| Compound | System | Functional | Remark | CTL (0/-1) relative to the o-Hf0.5Zr0.5O2 VBM [eV] |
|---|---|---|---|---|
| O vacancy with 2 Al in place of Zr and Hf beside it near the interface of orthorhombic Hf0.5Zr0.5O2(100) on amorphous SiO2 | 0.7 Å from interface 1, on the orthorhombic Hf0.5Zr0.5O2 side | DFT-HSE06 | one site in one model; one charge is only metastable; this method missed its lab check | 5.95 |
| H_i near the o-Hf0.5Zr0.5O2(100)/a-Al2O3 interface | 2.5 Å from interface 2 in a-Al2O3, bonded to 1 O for q = +1 and to 2 Al for q = -1 | HISS | one site in one model; a metastable level in HSE06; the same calculation in HSE06 missed its lab check | 2.40 |